DFT results

crystal  space group  observed  functional  remark  formation energy [eV/atom]
Ge₄HfSnO₈  P2/m, #10  -  MACE-MPA-0 (machine-learned potential)  doubtful: it relaxed to a cell whose proportions differ from the given one's by over 8%  -1.9
zinc telluride (ZnTe)  P6₃/mmc, #194  ZnTe (zincblende (B3), F-43m): formation enthalpy -120 kJ/mol (298 K)  LDA  -  -0.2
ordered ZnSn₀.₅Ge₀.₅O₃  R3, #146  -  PBE  -  -1.5
Pb₂WO₅  Pnma, #62  -  revTPSS  doubtful: it includes the strain energy of another functional's geometry  -1.6